DFT results

Within DFT-LDA, monoclinic S2Sb in No. 12 (-3% biaxial strain in the (001) plane) is found to have a hole mass (harmonic mean over directions) of 0.398 m_e.
monoclinic BCl5GeH3NSi in No. 11 (at 2 GPa) was studied in GLLB-SC, where its hole mass (harmonic mean over directions) equals 2.596 m_e.
Within DFT (PBEsol), BaCaHgP2 in Cmc21 is found to have a hole mass (harmonic mean over directions) of 0.231 m_e.
cubic GeN8Si5 in No. 216 was studied in GLLB-SC (remark: doubtful), where its hole mass (harmonic mean over directions) equals 0.980 m_e.
triclinic Cl7FeTe in No. 1 (at 4 GPa) was studied in rev-vdW-DF2 (remark: doubtful), where its hole mass (harmonic mean over directions) equals 2.594 m_e.
Within DFT (r2SCAN), rhombohedral Ag3F7Zr in No. 160 (remark: doubtful) is found to have a hole mass (harmonic mean over directions) of 8.747 m_e.
trigonal MgS4Se2Zn5 in No. 156 was studied in DFT (PBEsol), where its hole mass (harmonic mean over directions) equals 0.394 m_e.
Within DFT (PBEsol), monoclinic CdMg3S6Zn2 in No. 8 is found to have a hole mass (harmonic mean over directions) of 0.620 m_e.
monoclinic Al2Ga2NP3 in No. 8 (+2% biaxial strain in the (100) plane) was studied in TASK, where its hole mass (harmonic mean over directions) equals 0.305 m_e.
Cs4CdSc2Cl12 in R-3m was studied in rSCAN (remark: doubtful), where its hole mass (harmonic mean over directions) equals 1.863 m_e.
Within DFT (PBEsol), rhombohedral La2O12Sr2W2Zn in No. 148 (remark: doubtful) is found to have a hole mass (harmonic mean over directions) of 1.680 m_e.
Within DFT (r2SCAN), tetragonal AsBaCdF in No. 129 (+1.5% uniaxial strain along [001], other dimensions held) is found to have a hole mass (harmonic mean over directions) of 0.424 m_e.
Cd3Pb2Se5 in Imm2 was studied in DFT (PBEsol), where its hole mass (harmonic mean over directions) equals 0.837 m_e.
rhombohedral Al5PSb4 in No. 160 (+1.5% biaxial strain in the (0001) plane, other dimensions held) was studied in DFT-LDA (remark: doubtful: the gap is so narrow that the bands may be inverted), where its hole mass (harmonic mean over directions) equals 0.176 m_e.
Within DFT (PBEsol), tetragonal AgBr2Cs in No. 129 is found to have a hole mass (harmonic mean over directions) of 0.979 m_e, a shear modulus (Hill average) of 3.97 GPa, a Young's modulus (Hill average) of 11.10 GPa, an elastic constant C11 of 23.56 GPa and an elastic constant C12 of 22.97 GPa.
Within DFT (PBEsol), orthorhombic Ag2Cs2Se4Zr in No. 21 (remark: doubtful) is found to have a hole mass (harmonic mean over directions) of 1.072 m_e.